DFT results

freestanding Hf₀.₅Zr₀.₅O₂ membrane with (110) faces and 6 cation layers, derived from the tetragonal P42/nmc polymorph, indexed on a 3.6 × 3.6 × 5.2 Å cell, Hf and Zr in alternate planes, with 2 × (O replaced by NH) on each face per 26 Å² cell by HSE06 on r²SCAN+rVV10 geometries (remark: not checked against measurements; it may have no barrier to the lower form; sensitive to the arrangement of H; only metastable; the k-mesh can miss a band edge) → average ionization potential of the two surfaces 5.98 eV, mean of the top- and bottom-surface EAs 1.77 eV, calculated energy band gap (counting any surface states) 4.21 eV